Relaxed structures from a DFT study of SiH3SiH2SiH2 adsorbed on Si-terminated PtSi(011) (axes b < a < c) precovered with 3.8 CH3 per nm²

They can include metastable forms and reference structures, such as a clean host or a free molecule. Learned potentials proposed many of the starting structures, and made any amorphous part.

A slab (C6H25Pt48Si51), relaxed in rev-vdW-DF2 with the first 48 atoms held:
130
Lattice="13.2958 0 0 -5.9615 11.8844 0 0 0 25" pbc="T T F"
Si 6.135 1.099 6
Si 12.101 1.52 6
Si 1.321 4.07 6
Si 7.286 4.491 6
Si -3.494 7.041 6
Si 2.472 7.462 6
Si 4.988 10.012 6
Si -2.342 10.433 6
Pt 3.877 0.831 6.859
Pt 8.06 2.352 6.859
Pt -0.938 3.802 6.859
Pt 3.245 5.323 6.859
Pt 7.544 6.773 6.859
Pt -1.569 8.294 6.859
Pt 2.729 9.744 6.859
Pt 6.912 11.265 6.859
Pt 10.164 0.376 7.21
Pt 1.167 1.826 7.21
Pt 5.35 3.347 7.21
Pt 9.648 4.797 7.21
Pt 0.535 6.318 7.21
Pt 4.834 7.768 7.21
Pt -4.279 9.289 7.21
Pt 0.019 10.739 7.21
Si 7.906 0.108 8.069
Si 10.422 2.658 8.069
Si 3.091 3.079 8.069
Si 5.607 5.629 8.069
Si -1.723 6.051 8.069
Si 0.793 8.601 8.069
Si 6.758 9.022 8.069
Si -4.021 11.572 8.069
Si 4.608 0.151 9.099
Si 7.124 2.701 9.099
Si -0.206 3.122 9.099
Si 2.31 5.672 9.099
Si 8.275 6.093 9.099
Si -2.505 8.643 9.099
Si 3.461 9.065 9.099
Si 5.977 11.615 9.099
Pt 0.567 0.984 9.958
Pt 4.866 2.433 9.958
Pt 9.049 3.955 9.958
Pt 0.051 5.405 9.958
Pt 4.234 6.926 9.958
Pt 8.533 8.376 9.958
Pt -0.58 9.897 9.958
Pt 3.719 11.347 9.958
Pt 6.94 0.473 10.264
Pt 11.183 1.958 10.269
Pt 2.125 3.445 10.268
Pt 6.368 4.93 10.276
Pt -2.689 6.412 10.261
Pt 1.557 7.899 10.267
Pt 5.789 9.382 10.262
Pt -3.268 10.875 10.254
Si 2.831 1.298 11.088
Si 8.939 1.645 11.081
Si -1.965 4.269 11.079
Si 4.126 4.613 11.084
Si 6.517 7.24 11.097
Si -0.686 7.581 11.073
Si 1.705 10.211 11.081
Si 7.784 10.556 11.108
Si -0.438 1.191 12.286
Si 5.517 1.626 12.296
Si 8.034 4.164 12.306
Si 0.697 4.585 12.299
Si 3.23 7.13 12.295
Si 9.177 7.547 12.286
Si -1.56 10.089 12.291
Si 4.371 10.534 12.298
Pt -3.902 9.86 12.998
Pt 3.57 0.387 13.142
Pt 10.505 0.955 13.053
Pt 1.539 2.392 13.09
Pt 5.69 3.931 13.081
Pt 10.022 5.351 13.053
Pt 0.883 6.891 13.062
Pt 5.203 8.336 13.062
Pt 0.401 11.301 13.061
Pt 7.823 1.871 13.163
Pt -1.252 3.364 13.152
Pt 3.008 4.843 13.164
Pt 7.227 6.343 13.189
Pt -1.8 7.797 13.151
Pt 2.415 9.31 13.159
Pt 6.673 10.799 13.206
Si 1.293 0.126 14.12
Si 3.798 2.694 14.129
Si 9.777 3.113 14.135
Si -1.009 5.658 14.133
Si 4.952 6.096 14.145
Si 7.481 8.658 14.114
Si 0.148 9.045 14.131
Si 2.66 11.609 14.134
C 4.109 2.359 15.96
C 9.424 3.311 15.986
C -0.658 5.404 15.97
C 4.516 6.358 15.961
H 3.495 6.76 16.038
C -0.233 9.244 15.976
C 3.006 11.355 15.97
H 5.03 1.769 16.08
H 0.165 4.684 16.09
H 3.843 10.652 16.096
H 9.316 4.377 16.235
H -0.459 10.297 16.2
H 8.493 2.795 16.265
Si 8.228 8.458 16.334
H -1.103 8.636 16.266
H 9.238 0.424 16.447
H 3.264 1.791 16.38
H -0.367 6.355 16.44
H 5.216 7.075 16.414
H 9.353 7.465 16.377
H 4.217 3.301 16.515
H -1.549 5.012 16.482
H 4.569 5.412 16.518
H 2.117 10.943 16.472
H 6.14 11.864 16.507
H 10.257 2.885 16.568
H 0.637 8.929 16.573
H -3.078 10.953 16.686
H 0.537 1.616 16.972
H 7.136 7.919 17.214
Si -4.346 10.475 17.32
Si -0.023 0.289 17.378
H -4.01 10.128 18.745
H 12.78 0.414 18.789

A slab (C6H25Pt48Si51), relaxed in rev-vdW-DF2 with the first 48 atoms held:
130
Lattice="13.2958 0 0 -5.9615 11.8844 0 0 0 25" pbc="T T F"
Si 6.135 1.099 6
Si 12.101 1.52 6
Si 1.321 4.07 6
Si 7.286 4.491 6
Si -3.494 7.041 6
Si 2.472 7.462 6
Si 4.988 10.012 6
Si -2.342 10.433 6
Pt 3.877 0.831 6.859
Pt 8.06 2.352 6.859
Pt -0.938 3.802 6.859
Pt 3.245 5.323 6.859
Pt 7.544 6.773 6.859
Pt -1.569 8.294 6.859
Pt 2.729 9.744 6.859
Pt 6.912 11.265 6.859
Pt 10.164 0.376 7.21
Pt 1.167 1.826 7.21
Pt 5.35 3.347 7.21
Pt 9.648 4.797 7.21
Pt 0.535 6.318 7.21
Pt 4.834 7.768 7.21
Pt -4.279 9.289 7.21
Pt 0.019 10.739 7.21
Si 7.906 0.108 8.069
Si 10.422 2.658 8.069
Si 3.091 3.079 8.069
Si 5.607 5.629 8.069
Si -1.723 6.051 8.069
Si 0.793 8.601 8.069
Si 6.758 9.022 8.069
Si -4.021 11.572 8.069
Si 4.608 0.151 9.099
Si 7.124 2.701 9.099
Si -0.206 3.122 9.099
Si 2.31 5.672 9.099
Si 8.275 6.093 9.099
Si -2.505 8.643 9.099
Si 3.461 9.065 9.099
Si 5.977 11.615 9.099
Pt 0.567 0.984 9.958
Pt 4.866 2.433 9.958
Pt 9.049 3.955 9.958
Pt 0.051 5.405 9.958
Pt 4.234 6.926 9.958
Pt 8.533 8.376 9.958
Pt -0.58 9.897 9.958
Pt 3.719 11.347 9.958
Pt 6.94 0.473 10.264
Pt 11.183 1.958 10.268
Pt 2.125 3.445 10.267
Pt 6.368 4.93 10.275
Pt -2.689 6.412 10.261
Pt 1.557 7.899 10.267
Pt 5.789 9.383 10.263
Pt -3.268 10.875 10.254
Si 2.831 1.298 11.089
Si 8.939 1.645 11.082
Si -1.965 4.268 11.078
Si 4.126 4.613 11.083
Si 6.517 7.24 11.096
Si -0.686 7.581 11.073
Si 1.705 10.211 11.081
Si 7.784 10.556 11.108
Si -0.438 1.191 12.285
Si 5.517 1.625 12.296
Si 8.034 4.164 12.306
Si 0.697 4.585 12.299
Si 3.229 7.131 12.295
Si 9.177 7.548 12.286
Si -1.56 10.089 12.291
Si 4.37 10.534 12.298
Pt -3.902 9.861 12.999
Pt 3.571 0.387 13.144
Pt 10.505 0.954 13.053
Pt 1.539 2.392 13.089
Pt 5.69 3.931 13.079
Pt 10.023 5.351 13.052
Pt 0.883 6.891 13.063
Pt 5.202 8.336 13.063
Pt 0.401 11.301 13.062
Pt 7.823 1.872 13.164
Pt -1.252 3.363 13.15
Pt 3.008 4.843 13.163
Pt 7.228 6.343 13.188
Pt -1.8 7.797 13.151
Pt 2.414 9.311 13.16
Pt 6.673 10.798 13.206
Si 1.293 0.127 14.12
Si 3.796 2.695 14.129
Si 9.777 3.113 14.135
Si -1.009 5.659 14.133
Si 4.954 6.096 14.144
Si 7.481 8.658 14.114
Si 0.146 9.044 14.131
Si 2.66 11.61 14.134
C 4.094 2.378 15.965
C 9.425 3.315 15.985
C -0.667 5.404 15.972
C 4.538 6.336 15.969
C -0.243 9.248 15.973
C 3.002 11.359 15.972
H 5.055 1.861 16.106
H 0.064 4.592 16.104
H 3.466 6.558 16.084
H 3.782 10.594 16.105
H 9.204 4.369 16.21
H -0.607 10.268 16.165
H 8.563 2.706 16.291
H -1.021 8.539 16.292
Si 8.221 8.452 16.335
H 9.313 0.41 16.431
H 3.287 1.748 16.367
H -0.256 6.322 16.417
H 5.121 7.174 16.377
H 9.348 7.461 16.379
H 4.115 3.327 16.519
H -1.595 5.135 16.499
H 4.78 5.428 16.541
H 2.087 11.028 16.485
H 6.121 11.845 16.496
H 10.308 3 16.564
H 0.666 9.073 16.569
H -3.098 10.955 16.698
H 0.506 1.606 16.976
H 7.126 7.907 17.207
Si -4.365 10.469 17.328
Si -0.051 0.275 17.376
H 12.74 0.396 18.784
H -4.033 10.125 18.753

A slab (C6H25Pt48Si51), relaxed in rev-vdW-DF2 with the first 48 atoms held:
130
Lattice="13.2958 0 0 -5.9615 11.8844 0 0 0 25" pbc="T T F"
Si 6.135 1.099 6
Si 12.101 1.52 6
Si 1.321 4.07 6
Si 7.286 4.491 6
Si -3.494 7.041 6
Si 2.472 7.462 6
Si 4.988 10.012 6
Si -2.342 10.433 6
Pt 3.877 0.831 6.859
Pt 8.06 2.352 6.859
Pt -0.938 3.802 6.859
Pt 3.245 5.323 6.859
Pt 7.544 6.773 6.859
Pt -1.569 8.294 6.859
Pt 2.729 9.744 6.859
Pt 6.912 11.265 6.859
Pt 10.164 0.376 7.21
Pt 1.167 1.826 7.21
Pt 5.35 3.347 7.21
Pt 9.648 4.797 7.21
Pt 0.535 6.318 7.21
Pt 4.834 7.768 7.21
Pt -4.279 9.289 7.21
Pt 0.019 10.739 7.21
Si 7.906 0.108 8.069
Si 10.422 2.658 8.069
Si 3.091 3.079 8.069
Si 5.607 5.629 8.069
Si -1.723 6.051 8.069
Si 0.793 8.601 8.069
Si 6.758 9.022 8.069
Si -4.021 11.572 8.069
Si 4.608 0.151 9.099
Si 7.124 2.701 9.099
Si -0.206 3.122 9.099
Si 2.31 5.672 9.099
Si 8.275 6.093 9.099
Si -2.505 8.643 9.099
Si 3.461 9.065 9.099
Si 5.977 11.615 9.099
Pt 0.567 0.984 9.958
Pt 4.866 2.433 9.958
Pt 9.049 3.955 9.958
Pt 0.051 5.405 9.958
Pt 4.234 6.926 9.958
Pt 8.533 8.376 9.958
Pt -0.58 9.897 9.958
Pt 3.719 11.347 9.958
Pt 6.94 0.474 10.265
Pt 11.182 1.957 10.27
Pt 2.126 3.438 10.264
Pt 6.371 4.929 10.266
Pt -2.692 6.416 10.265
Pt 1.546 7.904 10.252
Pt 5.793 9.384 10.258
Pt -3.259 10.87 10.273
Si 2.852 1.295 11.083
Si 8.938 1.643 11.081
Si -1.967 4.272 11.079
Si 4.129 4.61 11.071
Si 6.524 7.238 11.091
Si -0.696 7.588 11.114
Si 1.68 10.211 11.094
Si 7.793 10.554 11.077
Si -0.447 1.187 12.296
Si 5.51 1.621 12.301
Si 8.047 4.167 12.3
Si 0.696 4.574 12.28
Si 3.244 7.12 12.287
Si 9.194 7.564 12.308
Si -1.579 10.101 12.293
Si 4.359 10.536 12.291
Pt 0.904 6.885 13.005
Pt 5.205 8.33 13.045
Pt 10.499 0.956 13.066
Pt 1.54 2.38 13.057
Pt 5.698 3.932 13.061
Pt 3.012 4.826 13.146
Pt 10.029 5.364 13.066
Pt -3.928 9.871 13.063
Pt 0.391 11.313 13.088
Pt 3.564 0.398 13.162
Pt 7.82 1.879 13.162
Pt -1.259 3.364 13.155
Pt 7.237 6.343 13.178
Pt -1.796 7.823 13.221
Pt 2.412 9.3 13.153
Pt 6.67 10.78 13.15
Si 1.28 0.146 14.126
Si 3.806 2.693 14.132
Si 9.773 3.12 14.136
Si -0.987 5.663 14.118
Si 4.957 6.088 14.128
Si 7.476 8.645 14.128
Si 2.648 11.613 14.129
Si 0.147 9.049 14.153
C 0.808 0.374 15.94
C -0.502 5.384 15.922
H -2.023 11.052 15.908
H -0.18 0.856 15.988
C 4.208 2.464 15.962
C 9.411 3.337 15.983
H 0.334 4.668 15.952
C 4.516 6.322 15.954
C 2.953 11.335 15.97
H 5.177 1.952 16.056
H 3.434 6.183 16.1
H 3.884 10.768 16.116
H 8.354 3.127 16.2
H 9.629 4.371 16.288
H -2.464 7.314 16.33
H 4.785 7.336 16.28
H -0.18 6.333 16.377
Si 7.855 8.263 16.426
H 2.115 10.766 16.403
H 9 0.415 16.49
H 1.534 1.014 16.463
H 3.444 1.858 16.468
H 4.272 3.443 16.459
H -1.342 4.974 16.503
H -5.215 11.291 16.46
H 10.041 2.65 16.57
H 5.061 5.596 16.575
H 7.339 6.902 16.788
Si -3.209 8.304 17.16
H 7.043 9.251 17.216
Si -2.055 10.347 17.224
H -0.653 10.103 17.687
H -2.721 11.241 18.225
H -3.223 7.787 18.571

A slab (C6H25Pt48Si51), relaxed in rev-vdW-DF2 with the first 48 atoms held:
130
Lattice="13.2958 0 0 -5.9615 11.8844 0 0 0 25" pbc="T T F"
Si 6.135 1.099 6
Si 12.101 1.52 6
Si 1.321 4.07 6
Si 7.286 4.491 6
Si -3.494 7.041 6
Si 2.472 7.462 6
Si 4.988 10.012 6
Si -2.342 10.433 6
Pt 3.877 0.831 6.859
Pt 8.06 2.352 6.859
Pt -0.938 3.802 6.859
Pt 3.245 5.323 6.859
Pt 7.544 6.773 6.859
Pt -1.569 8.294 6.859
Pt 2.729 9.744 6.859
Pt 6.912 11.265 6.859
Pt 10.164 0.376 7.21
Pt 1.167 1.826 7.21
Pt 5.35 3.347 7.21
Pt 9.648 4.797 7.21
Pt 0.535 6.318 7.21
Pt 4.834 7.768 7.21
Pt -4.279 9.289 7.21
Pt 0.019 10.739 7.21
Si 7.906 0.108 8.069
Si 10.422 2.658 8.069
Si 3.091 3.079 8.069
Si 5.607 5.629 8.069
Si -1.723 6.051 8.069
Si 0.793 8.601 8.069
Si 6.758 9.022 8.069
Si -4.021 11.572 8.069
Si 4.608 0.151 9.099
Si 7.124 2.701 9.099
Si -0.206 3.122 9.099
Si 2.31 5.672 9.099
Si 8.275 6.093 9.099
Si -2.505 8.643 9.099
Si 3.461 9.065 9.099
Si 5.977 11.615 9.099
Pt 0.567 0.984 9.958
Pt 4.866 2.433 9.958
Pt 9.049 3.955 9.958
Pt 0.051 5.405 9.958
Pt 4.234 6.926 9.958
Pt 8.533 8.376 9.958
Pt -0.58 9.897 9.958
Pt 3.719 11.347 9.958
Pt 6.94 0.475 10.265
Pt 11.182 1.957 10.271
Pt 2.126 3.439 10.263
Pt 6.373 4.929 10.268
Pt -2.692 6.416 10.266
Pt 1.546 7.904 10.251
Pt 5.794 9.384 10.261
Pt -3.26 10.869 10.271
Si 2.852 1.295 11.078
Si 8.939 1.643 11.083
Si -1.967 4.272 11.081
Si 4.131 4.609 11.069
Si 6.524 7.238 11.094
Si -0.696 7.588 11.113
Si 1.681 10.211 11.092
Si 7.793 10.554 11.081
Si -0.448 1.186 12.298
Si 5.512 1.622 12.302
Si 8.046 4.169 12.301
Si 0.695 4.572 12.28
Si 3.246 7.12 12.283
Si 9.191 7.562 12.31
Si -1.579 10.099 12.292
Si 4.362 10.537 12.292
Pt 0.905 6.885 12.998
Pt 5.207 8.332 13.048
Pt 10.498 0.955 13.071
Pt 1.541 2.377 13.052
Pt 5.698 3.931 13.065
Pt 3.01 4.823 13.14
Pt 10.029 5.364 13.067
Pt 2.414 9.299 13.15
Pt -3.928 9.869 13.062
Pt 0.391 11.312 13.086
Pt 3.565 0.397 13.155
Pt 7.821 1.879 13.164
Pt -1.259 3.363 13.157
Pt 7.233 6.343 13.184
Pt -1.796 7.821 13.22
Pt 6.672 10.783 13.158
Si 1.286 0.144 14.127
Si 3.804 2.696 14.13
Si 9.772 3.123 14.138
Si -0.983 5.663 14.117
Si 4.946 6.09 14.128
Si 7.476 8.645 14.133
Si 0.148 9.045 14.148
Si 2.646 11.61 14.13
H 0.381 4.689 15.928
C -0.472 5.385 15.915
C 4.407 6.359 15.918
H 3.391 6.783 15.914
H -1.989 10.986 15.911
C 0.874 0.376 15.954
H -0.018 1.015 16.042
C 4.166 2.474 15.973
C 9.391 3.356 15.976
C 2.942 11.318 15.97
H 8.304 3.358 16.144
H 3.89 10.78 16.12
H 4.62 1.489 16.156
H 4.871 3.247 16.311
H 9.797 4.316 16.326
H -2.471 7.249 16.335
H -0.164 6.338 16.37
H 5.081 7.064 16.426
Si 7.869 8.263 16.43
H 2.119 10.718 16.386
H -5.303 11.296 16.439
H 8.95 0.394 16.504
H 1.711 0.858 16.48
H -1.292 4.952 16.507
H 4.392 5.413 16.478
H 9.843 2.541 16.563
H 3.239 2.556 16.56
H 7.329 6.912 16.799
Si -3.197 8.255 17.163
H 7.081 9.266 17.225
Si -2.014 10.279 17.226
H -0.609 10.02 17.671
H -2.658 11.179 18.236
H -3.224 7.739 18.575

A slab (C6H25Pt48Si51), relaxed in rev-vdW-DF2 with the first 48 atoms held:
130
Lattice="13.2958 0 0 -5.9615 11.8844 0 0 0 25" pbc="T T F"
Si 6.135 1.099 6
Si 12.101 1.52 6
Si 1.321 4.07 6
Si 7.286 4.491 6
Si -3.494 7.041 6
Si 2.472 7.462 6
Si 4.988 10.012 6
Si -2.342 10.433 6
Pt 3.877 0.831 6.859
Pt 8.06 2.352 6.859
Pt -0.938 3.802 6.859
Pt 3.245 5.323 6.859
Pt 7.544 6.773 6.859
Pt -1.569 8.294 6.859
Pt 2.729 9.744 6.859
Pt 6.912 11.265 6.859
Pt 10.164 0.376 7.21
Pt 1.167 1.826 7.21
Pt 5.35 3.347 7.21
Pt 9.648 4.797 7.21
Pt 0.535 6.318 7.21
Pt 4.834 7.768 7.21
Pt -4.279 9.289 7.21
Pt 0.019 10.739 7.21
Si 7.906 0.108 8.069
Si 10.422 2.658 8.069
Si 3.091 3.079 8.069
Si 5.607 5.629 8.069
Si -1.723 6.051 8.069
Si 0.793 8.601 8.069
Si 6.758 9.022 8.069
Si -4.021 11.572 8.069
Si 4.608 0.151 9.099
Si 7.124 2.701 9.099
Si -0.206 3.122 9.099
Si 2.31 5.672 9.099
Si 8.275 6.093 9.099
Si -2.505 8.643 9.099
Si 3.461 9.065 9.099
Si 5.977 11.615 9.099
Pt 0.567 0.984 9.958
Pt 4.866 2.433 9.958
Pt 9.049 3.955 9.958
Pt 0.051 5.405 9.958
Pt 4.234 6.926 9.958
Pt 8.533 8.376 9.958
Pt -0.58 9.897 9.958
Pt 3.719 11.347 9.958
Pt 6.94 0.475 10.266
Pt 11.181 1.957 10.27
Pt 2.126 3.438 10.264
Pt 6.371 4.929 10.266
Pt -2.692 6.416 10.265
Pt 1.546 7.904 10.252
Pt 5.793 9.384 10.258
Pt -3.259 10.871 10.273
Si 2.852 1.295 11.083
Si 8.938 1.643 11.083
Si -1.967 4.272 11.079
Si 4.129 4.61 11.072
Si 6.524 7.238 11.09
Si -0.696 7.588 11.114
Si 1.68 10.212 11.093
Si 7.794 10.553 11.076
Si -0.446 1.187 12.295
Si 5.51 1.621 12.301
Si 8.047 4.167 12.3
Si 0.696 4.574 12.281
Si 3.244 7.12 12.287
Si 9.196 7.564 12.308
Si -1.578 10.103 12.293
Si 4.36 10.537 12.29
Pt 0.903 6.884 13.005
Pt 5.206 8.33 13.044
Pt 10.5 0.957 13.066
Pt 1.54 2.38 13.057
Pt 5.697 3.933 13.061
Pt 3.012 4.827 13.147
Pt 10.032 5.363 13.067
Pt -3.927 9.871 13.062
Pt 6.671 10.78 13.149
Pt 0.392 11.314 13.09
Pt 3.564 0.399 13.162
Pt 7.819 1.88 13.165
Pt -1.258 3.364 13.155
Pt 7.238 6.343 13.177
Pt -1.795 7.825 13.22
Pt 2.412 9.299 13.15
Si 1.279 0.146 14.126
Si 3.805 2.694 14.132
Si 9.77 3.116 14.137
Si -0.989 5.664 14.118
Si 4.958 6.089 14.128
Si 7.477 8.645 14.127
Si 2.652 11.612 14.129
Si 0.148 9.05 14.153
C 0.804 0.374 15.939
C -0.52 5.397 15.928
H -2.025 11.078 15.912
H -0.188 0.848 15.984
C 4.205 2.468 15.963
C 9.397 3.344 15.979
H 0.273 4.636 15.981
C 4.522 6.323 15.955
C 2.983 11.305 15.96
H 5.181 1.968 16.06
H 8.98 4.349 16.149
H 3.44 6.192 16.103
H 3.854 10.642 16.074
H 8.668 2.601 16.331
H 4.799 7.336 16.282
H -2.449 7.352 16.317
H -0.147 6.337 16.361
Si 7.861 8.263 16.425
H 2.107 10.825 16.422
H 9.156 0.367 16.48
H 1.525 1.02 16.461
H 3.447 1.852 16.466
H 4.255 3.447 16.461
H -1.387 5.054 16.512
H -5.213 11.291 16.46
H 10.324 3.239 16.564
H 5.064 5.593 16.574
H 7.361 6.895 16.783
Si -3.203 8.326 17.157
H 7.035 9.238 17.218
Si -2.064 10.377 17.23
H -0.664 10.139 17.702
H -2.739 11.27 18.225
H -3.21 7.798 18.564
